DFT results

When Mg2Cd2Zn3HgTe8 in #8 is calculated with r2SCANh (remark: doubtful: it includes the strain energy of another functional's geometry), the ΔE_mix vs. Pmm2 MgCdHg2Te4 and Pmm2 MgCdZn2Te4 is 1.497 meV/atom.